Simulation summary

Formula, Space group, System, Method, Remark, Result
InGaSe2, P3m1, at 1.5 GPa, PET-MAD-S 1.6+D3(BJ) (machine-learned potential), -, softest optical mode frequency at q = 0 (negative if unstable) 23.93 cm-1
Ca4GeTe5, I4, -, DFT-PBEsol, -, incompressibility 40 GPa
Ga₄Al₂PSb₅, "P3m1, No. 156", -, DFT-PBEsol, -, second-order elastic constant C44 27.86 GPa; νH 0.264; empirical Vickers hardness estimate 4.666 GPa; aggregate compressional wave velocity VP 4.424 km s⁻¹; polycrystalline transverse sound velocity 2.505 km s⁻¹; θD from the mean sound velocity 275.3 K
In₂GaB₆, "R3̄m, No. 166", -, DFT (r2SCAN), -, density of states within about 0.2 eV of the Fermi energy 0.245 states/eV per atom
Mo₄STe₇, "P3m1, No. 156", -2% [0001] uniaxial strain, DFT (LDA), -, "elastic strain energy 2.056 meV per atom; σ (uniaxial, tension positive) -1.306 GPa"
Hf₂PtNiGe₂, "R3m, No. 160", -, MACE-MPA-0 (machine-learned potential), -, incompressibility 160 GPa
YZrC₂, "P4/mmm, No. 123", -, DFT-PBEsol, -, density of states within about 0.2 eV of the Fermi energy 0.421 states/eV per atom; average Fermi velocity 6.288 10⁵ m/s; Hill shear modulus 115.5 GPa; Young's modulus (Voigt–Reuss–Hill average) 285.4 GPa; second-order elastic constant C11 323.6 GPa; second-order elastic constant C12 123.0 GPa
CrPd4, I4/m, -, MACE-MPA-0 (machine-learned potential), not the ground state; without LO-TO splitting, top zone-centre optical mode 185 cm-1